Simulation summary

[r2SCAN] hexagonal WC (tungsten carbide) [P-6m2, #187], He_i center, energetically preferred site, He with 3 W and 6 C neighbors: shortest He-W distance = 1.83 Å, shortest He-C distance = 2.22 Å, distance of He from the nearest ideal W site = 1.68 Å